Calculated properties

| Formula | Space group | Theory | Calculated band gap [eV] |
|---|---|---|---|
| SiCH2Cl2 | Cc | r2SCAN+rVV10 | 6.11 |